1. Nb₆AlPb (Pm-3): LDA (VWN) near-Fermi-level density of states (DOS, window half-width ≈ 0.2 eV) 1.429 states/eV per atom
2. YPdP (P-6m2): DFT (PBEsol) near-Fermi-level density of states (DOS, window half-width ≈ 0.2 eV) 0.398 states/eV per atom, mean magnitude of the group velocity on the Fermi surface 4.751 10⁵ m/s, modulus of rigidity (Hill average) 51.33 GPa, isotropic Young's modulus in the Voigt–Reuss–Hill (VRH) scheme 135.6 GPa, elastic stiffness coefficient c11 233.2 GPa, elastic stiffness coefficient c12 143.9 GPa
3. Y6C2N (C2/m): DFT (PBEsol) near-Fermi-level density of states (DOS, window half-width ≈ 0.2 eV) 0.906 states/eV per atom
4. Pb2Si3C2Ge3 (R3m): rev-vdW-DF2 near-Fermi-level density of states (DOS, window half-width ≈ 0.2 eV) 0.204 states/eV per atom
5. Hf₄MoWPb₂ (P4/mmm), under biaxial strain of +3% in the (100) plane: HSE06 hybrid DFT near-Fermi-level density of states (DOS, window half-width ≈ 0.2 eV) 0.324 states/eV per atom
6. TaSn₂S₂Se₄ (C2/m): r2SCAN+rVV10 near-Fermi-level density of states (DOS, window half-width ≈ 0.2 eV) 0.184 states/eV per atom
7. Fe₃Pt₂Ni₅ (P4/mmm): WC near-Fermi-level density of states (DOS, window half-width ≈ 0.2 eV) 1.058 states/eV per atom, spin polarization ratio near the Fermi energy -53.29 %, maximum local spin moment 2.788 μ_B
8. Ta₂Co (I4/mcm), -0.8% axial strain in the [001] direction: DFT (PBEsol) (remark: doubtful: the average over energy may be far from the value at the Fermi level itself, and can even change the other way) near-Fermi-level density of states (DOS, window half-width ≈ 0.2 eV) 0.817 states/eV per atom
9. Sc₃CoCd (P6₃/mmc): WC near-Fermi-level density of states (DOS, window half-width ≈ 0.2 eV) 1.237 states/eV per atom
10. CuSn3 (Pm-3m): SCAN (remark: doubtful) near-Fermi-level density of states (DOS, window half-width ≈ 0.2 eV) 0.331 states/eV per atom, mean magnitude of the group velocity on the Fermi surface 9.612 10⁵ m/s
11. Cs2RbRhO6 (Fm-3m): DFT-LDA (remark: doubtful: the average over energy may be far from the value at the Fermi level itself, and can even change the other way) near-Fermi-level density of states (DOS, window half-width ≈ 0.2 eV) 1.531 states/eV per atom
12. Sr2RhPtSi2 (P-4m2): vdW-DF3-opt2 near-Fermi-level density of states (DOS, window half-width ≈ 0.2 eV) 0.398 states/eV per atom